Computed values

## Mo2P3 (P-6m2, no. 187)
r²SCAN results
cell volume per atom: 15.6 Å3/atom

## IIrTe2 (Pca2_1, no. 29)
r2SCAN+rVV10 results
cell volume per atom: 27.5 Å3/atom